H-covered InP(001)-2×2, neutral Ga atom on In's site, one H on each dimer, 1.39 nm² cell; rev-vdW-DF2//r2SCAN+rVV10 (remark: r2SCAN+rVV10 missed its lab check); segregation energy from the tenth atomic layer to the second atomic layer (negative if favourable) 0.04 eV; segregation energy from the tenth atomic layer to the fourth atomic layer (negative if favourable) -0.18 eV; segregation energy from the tenth atomic layer to the sixth atomic layer (negative if favourable) 0.00 eV; segregation energy from the tenth atomic layer to the eighth atomic layer (negative if favourable) -0.05 eV